First-principles data

Ge on Cu's site in amorphous Cu50Ta50, mean over sites by PBEsol on r2SCAN geometries (remark: not checked against measurements; a learned potential made the glass; only 1 site gave a value; sites were chosen for an easy hop of the host's atom) -> binding energy to a neighbouring Cu vacancy (positive if they attract) 0.15 eV, barrier to hop into a neighbouring Cu vacancy 1.45 eV
Pt substituted at the Cu position in non-crystalline Cu$_{50}$Zr$_{50}$, mean over sites by PBEsol on r2SCAN geometries (remark: not checked against measurements; a learned potential made the glass; sites were chosen for an easy hop of the host's atom) -> binding energy to a neighbouring Cu vacancy (positive if they attract) 0.16 eV